First-principles data

When SrCrRuP2 (I-4m2) is calculated with r2SCAN, the compression modulus is 81 GPa.
We ran r2SCAN+rVV10 on C$_{6}$H$_{12}$F$_{6}$O$_{8}$S$_{4}$Sr (C2/c, no. 15) and found that its compression modulus is 15 GPa.
We ran r2SCAN+rVV10 on SrCa$_{2}$GaN (P4/mmm, no. 123) and found that its compression modulus is 51 GPa.
We ran r2SCAN on KTh2(PO4)3 (C2/c) and found that its compression modulus is 93 GPa.
When NaLi$_{2}$Sb (Fm$\bar{3}$m, no. 225) is calculated with r2SCAN, the compression modulus is 31 GPa.
When ScRhGa$_{3}$ (Pm$\bar{3}$m, no. 221) is calculated with r2SCAN, the compression modulus is 125 GPa.
We ran r2SCAN on MgH$_{2}$Se$_{2}$O$_{8}$ (P2$_{1}$/c, no. 14) and found that its compression modulus is 34 GPa.
When La$_{2}$Co$_{2}$GeSi (P4mm, no. 99) is calculated with r2SCAN, the compression modulus is 57 GPa.
We ran r2SCAN on Gd$_{2}$WO$_{6}$ (P2/c, no. 13) and found that its compression modulus is 158 GPa.
When MgCoSi$_{2}$ (Cmcm, no. 63) is calculated with r2SCAN, the compression modulus is 117 GPa.
When Ca$_{2}$Pt$_{6}$SiB (R$\bar{3}$m, no. 166) is calculated with r2SCAN, the compression modulus is 160 GPa.
When WFe$_{2}$Zn (Fm$\bar{3}$m, no. 225) is calculated with r2SCAN, the compression modulus is 181 GPa.
We ran r2SCAN on Ni$_{6}$ZnGe (P$\bar{6}$m2, no. 187) and found that its compression modulus is 201 GPa.
We ran r2SCAN on Na$_{5}$LuMo$_{4}$O$_{16}$ (I4$_{1}$/a, no. 88) and found that its compression modulus is 58 GPa.
When Pt$_{6}$CuIn (P4/mmm, no. 123) is calculated with r2SCAN, the compression modulus is 230 GPa.
We ran r2SCAN+rVV10 on Ca$_{6}$Sb$_{3}$O$_{2}$ (I4/mmm, no. 139) and found that its compression modulus is 54 GPa.
When YFe$_{2}$B$_{2}$ (I4/mmm, no. 139) is calculated with r2SCAN, the compression modulus is 142 GPa.
When Co12HoB6 (R-3m) is calculated with r2SCAN, the compression modulus is 218 GPa.
When WAlSi (P3$_{2}$12, no. 153) is calculated with r2SCAN, the compression modulus is 206 GPa.
When Cu$_{6}$TiMoSe$_{8}$ (P$\bar{4}$2m, no. 111) is calculated with r2SCAN, the compression modulus is 39 GPa.
When CaZn2P2 (P-3m1) is calculated with r2SCAN, the compression modulus is 74 GPa.
When CoV$_{2}$Se$_{4}$ (C2/m, no. 12) is calculated with r2SCAN, the compression modulus is 71 GPa.
We ran r2SCAN+rVV10 on VS3 (P21/m) and found that its compression modulus is 44 GPa.
When ScMgNiGa (F$\bar{4}$3m, no. 216) is calculated with r2SCAN, the compression modulus is 91 GPa.